Crystal	Case	Method	Remark	Result
clean TiN(100) surface	MoCl5 adsorbed on a full inhibitor layer of benzenethiol (bound by PhSH → C6H5S* + ½ H2; 2.8 per nm²), 1.78 nm² cell	rev-vdW-DF2//r²SCAN+rVV10	not checked against measurements	molecular adsorption energy (negative if bound) -2.45 eV
amorphous-like RuO2 layer on Ru(0001) with 3.8 surface OH per nm² (modelling Ru's native oxide)	bis(ethylcyclopentadienyl)ruthenium adsorbed on a full inhibitor layer of aniline (bound by aniline + OH* → C6H6N* + H2O; 3.8 per nm²), 1.57 nm² cell	transition-state theory on r²SCAN+rVV10	not checked against measurements; one patch of a glass that a learned potential made; with estimated vibrations	log10 of the prefactor of molecular desorption in s⁻¹ (250 °C) 18.2
bare Ru(0001)	reaction Ru(tmm)(CO)3 → Ru(tmm)(CO)2* + CO* (Ru(tmm)(CO)3 = tricarbonyl(trimethylenemethane)ruthenium) at a full inhibitor layer of 1-octanethiol (bound by OctSH → C8H17S* + ½ H2; 5.7 per nm²), 1.57 nm² cell, gas at 10 Pa	transition-state theory on optB88-vdW//r²SCAN+rVV10	not checked against measurements; a higher saddle may lie on the way; an unconfirmed saddle; the inhibitors move aside, over an unknown barrier; the product can fall back, so it assumes a further step that takes 1 s; with estimated vibrations	log10 of the net rate per site in s⁻¹, ignoring competing reactions (150 °C) -40.0; log10 of the net rate per site in s⁻¹, ignoring competing reactions (250 °C) -35.1; log10 of the net rate per site in s⁻¹, ignoring competing reactions (350 °C) -31.7
clean W(110) surface	HfCl4 adsorbed on a full inhibitor layer of acetone (bound by acetone → C3H5O* + ½ H2; 4.7 per nm²), less one molecule per cell,, 1.48 nm² cell	transition-state theory on rev-vdW-DF2//r²SCAN+rVV10	not checked against measurements; with estimated vibrations	Arrhenius activation energy of molecular desorption (250 °C) 0.47 eV; log10 of the rate constant of molecular desorption in s⁻¹ (150 °C) 10.8; log10 of the rate constant of molecular desorption in s⁻¹ (250 °C) 11.9; log10 of the rate constant of molecular desorption in s⁻¹ (350 °C) 12.7
Co(0001)-(1×1)-H with H in fcc sites	reaction MoCl5 → MoCl4* + Cl*, 0.84 nm² cell	optB88-vdW//r²SCAN+rVV10	not checked against measurements; a product has no bond to the surface, and might desorb	reaction energy (from the separated reactants to the adsorbed products) -0.06 eV
hexagonal-phase La2O3(0001) hydroxylated to 10.0 OH groups/nm²	MoO2Cl2 adsorbed, 1.20 nm² cell	r²SCAN+rVV10	not checked against measurements; includes a surface proton's move; the slab has a lower form; the surface has many forms, and lower ones may exist	molecular adsorption energy (negative if bound) -3.17 eV
amorphous SiO2 with 4.1 OH per nm²	HfCl4 adsorbed on a full inhibitor layer of phenol (bound by phenol + OH* → C6H5O* + H2O; 4.1 per nm²), less one molecule per cell,, 1.45 nm² cell, gas at 10 Pa	transition-state theory on ωB97M-V//r²SCAN+rVV10	not checked against measurements; one patch of a glass that a learned potential made; the slab has a lower form; with estimated vibrations	log10 of the equilibrium fractional coverage by the intact molecule, ignoring reactions (250 °C) -6.8
hydroxylated rutile SnO2(110), with 4.7 terminal OH and 4.7 bridging OH per nm²	reaction O-H* + HfCp(NMe2)3 → O-Hf(C5H5)(NMe2)2* + HNMe2 (HfCp(NMe2)3 = (cyclopentadienyl)tris(dimethylamido)hafnium), 1.29 nm² cell, gas at 10 Pa	transition-state theory on optB88-vdW//r²SCAN+rVV10	r2SCAN+rVV10 missed its lab check on sticking probabilities; an electron probably moves on adsorption; an upper limit; no saddle was found; sensitive to the slab's thickness	log10 of the net rate per site in s⁻¹, ignoring competing reactions (150 °C) 4.1; log10 of the net rate per site in s⁻¹, ignoring competing reactions (250 °C) 4.1; log10 of the net rate per site in s⁻¹, ignoring competing reactions (350 °C) 4.0; log10 of the net rate per site in s⁻¹, ignoring competing reactions (450 °C) 4.0
bare C54-TiSi2(001)	reaction Ru(PhEt)(Et-chd) → C16H21Ru* + H* (by C-H scission, with further changes of bonds; Ru(PhEt)(Et-chd) = (1-ethyl-1,4-cyclohexadiene)(ethylbenzene)ruthenium), 1.57 nm² cell, gas at 10 Pa	transition-state theory on rev-vdW-DF2//r²SCAN+rVV10	this method missed its lab check on sticking probabilities; a lower path may exist; assumes that the H is carried off; crowded by its periodic images; other bonds change too; the adsorbed molecule has a nearly broken bond; the slab has a lower form	log10 of the net rate per site in s⁻¹, ignoring competing reactions (150 °C) 4.2; log10 of the net rate per site in s⁻¹, ignoring competing reactions (250 °C) 4.1; log10 of the net rate per site in s⁻¹, ignoring competing reactions (350 °C) 4.1; log10 of the net rate per site in s⁻¹, ignoring competing reactions (450 °C) 4.0
β-Si3N4(0001) with 6.0 Si-H and 6.0 NH per nm²	reaction Si-H* + HfCp(NMe2)3 → Si-Hf(C5H5)(NMe2)2* + HNMe2 (HfCp(NMe2)3 = (cyclopentadienyl)tris(dimethylamido)hafnium), 1.50 nm² cell, gas at 10 Pa	transition-state theory on r²SCAN+rVV10	this method missed its lab check on sticking probabilities; a lower path may exist; with estimated vibrations	log10 of the net rate per site in s⁻¹, ignoring competing reactions (150 °C) -22.0; log10 of the net rate per site in s⁻¹, ignoring competing reactions (250 °C) -18.8; log10 of the net rate per site in s⁻¹, ignoring competing reactions (350 °C) -16.7; log10 of the net rate per site in s⁻¹, ignoring competing reactions (450 °C) -15.1
clean Cu(111) surface	(1-ethyl-1,4-cyclohexadiene)(ethylbenzene)ruthenium adsorbed on a full inhibitor layer of acetic acid (bound by AcOH → C2H3O2* + ½ H2; 6.7 per nm²), less one molecule per cell,, 1.48 nm² cell, gas at 10 Pa	transition-state theory on rev-vdW-DF2//r²SCAN+rVV10	not checked against measurements; with estimated vibrations	log10 of the equilibrium fractional coverage by the intact molecule, ignoring reactions (250 °C) -10.5
AlN(0001) with 3/4 ML NH2 and 1/4 ML NH3 on the top-layer Al atoms	reaction N-H* + Si(nPr)(OMe)3 → N-Si(nPr)(OMe)2* + MeOH (Si(nPr)(OMe)3 = trimethoxy(propyl)silane), 1.00 nm² cell, gas at 10 Pa	transition-state theory on optB88-vdW//r²SCAN+rVV10	r2SCAN+rVV10 missed its lab check on sticking probabilities; a higher saddle may lie on the way; an unconfirmed saddle; from a constrained structure, not a true saddle; the polar slab has an unscreened field	Arrhenius activation energy of the reaction from the adsorbed state (250 °C) 2.04 eV; log10 of the rate constant of the reaction from the adsorbed state in s⁻¹ (250 °C) -10.7; log10 of the reverse rate constant in s⁻¹ (250 °C) 2.5; log10 of the reaction probability per collision (250 °C) -20.3
adsorbate-free amorphous HfO2	reaction [C6H5N]H* + Ru(EtCp)2 → [C6H5N]Ru(EtCp)* + EtCpH (Ru(EtCp)2 = bis(ethylcyclopentadienyl)ruthenium) at a full inhibitor layer of aniline (bound by aniline → C6H6N* + H*; 1.7 per nm²), 1.19 nm² cell, gas at 10 Pa	transition-state theory on rev-vdW-DF2//r²SCAN+rVV10	not checked against measurements; crowded by its periodic images; one patch of a glass that a learned potential made; with estimated vibrations	log10 of the net rate per site in s⁻¹, ignoring competing reactions (150 °C) -29.4; log10 of the net rate per site in s⁻¹, ignoring competing reactions (250 °C) -23.9; log10 of the net rate per site in s⁻¹, ignoring competing reactions (350 °C) -20.1
clean Pt(111) surface	reaction Hf(NMe2)4 → C8H23HfN4* + H* (by C-H scission; Hf(NMe2)4 = tetrakis(dimethylamido)hafnium) at a full inhibitor layer of acetic acid (bound by AcOH → C2H3O2* + ½ H2; 7.2 per nm²), 1.67 nm² cell, gas at 10 Pa	transition-state theory on optB88-vdW//r²SCAN+rVV10	not checked against measurements; a product has no bond to the surface, and might desorb; an inhibitor lifts off the surface, over an unknown barrier; an unconfirmed saddle; assumes that the H is carried off; includes a rearrangement of the surface; the inhibitors move aside, over an unknown barrier; with estimated vibrations	log10 of the net rate per site in s⁻¹, ignoring competing reactions (150 °C) -6.0; log10 of the net rate per site in s⁻¹, ignoring competing reactions (250 °C) -6.1; log10 of the net rate per site in s⁻¹, ignoring competing reactions (350 °C) -6.0
H/Si(100)-(2×1) at one H per dimer atom	reaction C4H10O3P* + H2 → BuPO3H2 + H* at a full inhibitor layer of butylphosphonic acid (bound by BuPO3H2 + H* → PC4H10O3* + H2; 5.1 per nm²), 1.18 nm² cell	rev-vdW-DF2//r²SCAN+rVV10	r2SCAN+rVV10 missed its lab check on layers' densities and losses	reaction energy (from the separated reactants to the separated products) 1.44 eV
clean c-TaN(100), distorted	MoCl5 adsorbed on a full inhibitor layer of bis(dimethylamino)dimethylsilane (bound by SiMe2(NMe2)2 → SiC4H12N* + C2H6N*; 1.3 per nm²), less one molecule per cell,, 1.54 nm² cell	r²SCAN+rVV10	the ideal slab's distortion is peculiar to this cell	shortest distance from the molecule's Cl to the surface's Ta 2.41 Å; height of the precursor's Mo above the undisturbed layer's top heavy atom -1.5 Å; net Bader charge of the adsorbed molecule -1.80 e